{"compound": "Al(EtCp)Cl2 adsorbed on Al/Ni-terminated NiAl(110)", "method": "rev-vdW-DF2", "adsorption zero-point energy difference, adsorbed minus free state [eV]": -0.03, "q_Bader(ads) [e]": -0.27, "ΔΦ upon adsorption (1 adsorbate per 1.64 nm²) [eV]": -0.22, "highest harmonic vibrational frequency of the adsorbate [cm⁻¹]": 3132}
{"compound": "SiH₃F(ads) on TaSi₂(10-12) with Si termination", "method": "rev-vdW-DF2", "remark": "some starts fell apart, so it may be short-lived", "adsorption zero-point energy difference, adsorbed minus free state [eV]": 0, "q_Bader(ads) [e]": -0.60, "ΔΦ upon adsorption (1 adsorbate per 1.53 nm²) [eV]": 0.03, "highest harmonic vibrational frequency of the adsorbate [cm⁻¹]": 2141}
{"compound": "SiCl₃OCH(CH₃)₂ on Si/Ti-terminated Ti₅Si₃(0001)", "method": "rev-vdW-DF2", "remark": "the program warned about an electronic state; some starts fell apart, so it may be short-lived", "adsorption zero-point energy difference, adsorbed minus free state [eV]": -0.02, "q_Bader(ads) [e]": -1.25, "ΔΦ upon adsorption (1 adsorbate per 1.44 nm²) [eV]": -0.01, "highest harmonic vibrational frequency of the adsorbate [cm⁻¹]": 3019}
{"compound": "Al(N(CH3)2)2(acac) adsorbed on Al-terminated θ-CuAl2(001)", "system": "acac: acetylacetonate", "method": "rev-vdW-DF2", "adsorption zero-point energy difference, adsorbed minus free state [eV]": 0.02, "q_Bader(ads) [e]": -1.77, "ΔΦ upon adsorption (1 adsorbate per 1.83 nm²) [eV]": -0.54, "highest harmonic vibrational frequency of the adsorbate [cm⁻¹]": 3036}
{"compound": "adsorbed cyclo[CH₂CH₂CH₂CH₂CH₂CH₂CHCH] on the Si-terminated PtSi(011) surface (axes b < a < c)", "method": "rev-vdW-DF2", "adsorption zero-point energy difference, adsorbed minus free state [eV]": 0.04, "q_Bader(ads) [e]": -1.06, "ΔΦ upon adsorption (1 adsorbate per 1.58 nm²) [eV]": -0.50, "highest harmonic vibrational frequency of the adsorbate [cm⁻¹]": 2973}
{"compound": "CH₃NHCHCH₂ on Co(0001)", "method": "rev-vdW-DF2", "adsorption zero-point energy difference, adsorbed minus free state [eV]": 0, "q_Bader(ads) [e]": -0.31, "ΔΦ upon adsorption (1 adsorbate per 0.85 nm²) [eV]": -1.39, "highest harmonic vibrational frequency of the adsorbate [cm⁻¹]": 3307}
{"compound": "SiCl₂(ads) on the mixed Mo–Si termination of tetragonal MoSi₂(110)", "method": "rev-vdW-DF2", "adsorption zero-point energy difference, adsorbed minus free state [eV]": 0.04, "q_Bader(ads) [e]": -0.20, "ΔΦ upon adsorption (1 adsorbate per 1.25 nm²) [eV]": 0.34, "highest harmonic vibrational frequency of the adsorbate [cm⁻¹]": 511}
{"compound": "SiHI₃(ads) on Mo₅Si₃(110) with Si termination", "method": "rev-vdW-DF2", "adsorption zero-point energy difference, adsorbed minus free state [eV]": -0.01, "q_Bader(ads) [e]": -0.02, "ΔΦ upon adsorption (1 adsorbate per 1.01 nm²) [eV]": -0.62, "highest harmonic vibrational frequency of the adsorbate [cm⁻¹]": 2057}
{"compound": "SiH₃OCH(CH₃)₂* on Si-terminated C54-TiSi₂(111)", "method": "rev-vdW-DF2", "adsorption zero-point energy difference, adsorbed minus free state [eV]": 0.01, "q_Bader(ads) [e]": -0.14, "ΔΦ upon adsorption (1 adsorbate per 1.36 nm²) [eV]": -0.18, "highest harmonic vibrational frequency of the adsorbate [cm⁻¹]": 3018}
{"compound": "SiCl₂F₂ adsorbed on Si-terminated t-WSi₂(112)", "method": "rev-vdW-DF2", "adsorption zero-point energy difference, adsorbed minus free state [eV]": 0.02, "q_Bader(ads) [e]": -0.05, "ΔΦ upon adsorption (1 adsorbate per 1.24 nm²) [eV]": 0.07, "highest harmonic vibrational frequency of the adsorbate [cm⁻¹]": 943}
{"compound": "Rh(EtCp)(CO)2 adsorbed on Rh(111)", "method": "rev-vdW-DF2", "adsorption zero-point energy difference, adsorbed minus free state [eV]": -0.02, "q_Bader(ads) [e]": -0.06, "ΔΦ upon adsorption (1 adsorbate per 1.57 nm²) [eV]": -0.77, "highest harmonic vibrational frequency of the adsorbate [cm⁻¹]": 3151}
{"compound": "C₂H₂ on Ir(111)", "method": "rev-vdW-DF2", "adsorption zero-point energy difference, adsorbed minus free state [eV]": 0.1, "q_Bader(ads) [e]": -0.28, "ΔΦ upon adsorption (1 adsorbate per 1.03 nm²) [eV]": -0.47, "highest harmonic vibrational frequency of the adsorbate [cm⁻¹]": 3044}